{"compound": "an O vacancy in amorphous In-Ga-Zn oxide (In:Ga:Zn = 2:1:1)", "system": "171-atom sample no. 3", "method": "r2SCAN + transition-state theory", "remark": "a learned potential made the glass; not checked against measurements", "log10 of the frequency factor D0 for diffusion in cm²/s, charge +2, 100–400 °C": 0.0}